| compound | symmetry | case | method | barrier for electrons from silicon by HSE06 [eV] | barrier for holes from silicon by HSE06 [eV] | limiting barrier from silicon by HSE06 [eV] |
|---|---|---|---|---|---|---|
| KNaGa2Ti4O12(001) slab | P2_1/m, monoclinic | against: Si | band alignment (HSE06, as a correction to r2SCAN+rVV10) | 3.28 | 0.42 | 0.42 |